Ti4MoRe5 (P4/mmm)
functional: r2SCAN meta-GGA
B0: 257 GPa

HgVO3 (P-1, No. 2)
functional: r2SCAN+rVV10
B0: 52 GPa

CaLaFeMoO6 (Pc)
functional: r2SCAN+U
B0: 179 GPa

Sc3Mg2Zr (P4/mmm, No. 123)
functional: r2SCAN+rVV10
B0: 58 GPa

Y4GaS3 (I4/mmm)
functional: r2SCAN meta-GGA
B0: 84 GPa

Ti2InN (P63/mmc, No. 194)
functional: r2SCAN+rVV10
B0: 157 GPa

TaNbReB4 (Imm2)
functional: r2SCAN meta-GGA
B0: 307 GPa

Gd3WO6(BO3) (P63)
functional: r2SCAN meta-GGA
B0: 134 GPa

PrLuO3 perovskite
functional: r2SCAN+rVV10
B0: 162 GPa

Sc5Pt3 (P63/mcm, No. 193)
functional: r2SCAN+rVV10
B0: 111 GPa

KCdGeAs2 (P-1, No. 2)
functional: r2SCAN meta-GGA
B0: 26 GPa

Li2SnTeO6 (Pnn2, No. 34)
functional: r2SCAN+rVV10
B0: 114 GPa

Pt3Ag2 (R-3m, No. 166)
functional: r2SCAN+rVV10
B0: 208 GPa

CaCu2Sn2 (C2/m, No. 12)
functional: r2SCAN+rVV10
B0: 72 GPa

Tb3GaO6 (Cmc21, No. 36)
functional: r2SCAN meta-GGA
B0: 154 GPa

Ca3PdSi3 (C2/m)
functional: r2SCAN meta-GGA
B0: 68 GPa

Mn4Co5Ga (P4/mmm, No. 123)
functional: r2SCAN meta-GGA
B0: 191 GPa

Ni5O8 (R-3m, No. 166)
functional: r2SCAN+U
B0: 131 GPa

CaPd2Au4 (I4/mmm, No. 139)
functional: DFT (PBEsol)
B0: 137 GPa

Nd2Mn3FeSi4 (P-4m2, No. 115)
functional: r2SCAN meta-GGA
B0: 97 GPa

Hf2ZnAl3 (R-3m)
functional: r2SCAN meta-GGA
B0: 128 GPa

Ti5GaSb3 (P63/mcm, No. 193)
functional: r2SCAN meta-GGA
B0: 124 GPa

Li4TaO5 (C2/m)
functional: r2SCAN+rVV10
B0: 87 GPa

NiCoV4O12 (C2, No. 5)
functional: r2SCAN+U
B0: 67 GPa

LiBa2Al(CN2)4 (P212121, No. 19)
functional: r2SCAN+rVV10
B0: 50 GPa

KAu3In4 (P4/mmm)
functional: r2SCAN meta-GGA
B0: 54 GPa

Nb3B2 (P4/mbm, No. 127)
functional: r2SCAN+rVV10
B0: 249 GPa

CaY2Ge4O12 (P4/nbm, No. 125)
functional: r2SCAN+rVV10
B0: 123 GPa

ThAgSn2 (I4/mmm, No. 139)
functional: r2SCAN+rVV10
B0: 84 GPa

Ag8Al (I4/mmm)
functional: r2SCAN meta-GGA
B0: 106 GPa

PrAgAl2 (R-3m, No. 166)
functional: r2SCAN meta-GGA
B0: 83 GPa

Sc4Al2O (I4/mmm, No. 139)
functional: r2SCAN meta-GGA
B0: 85 GPa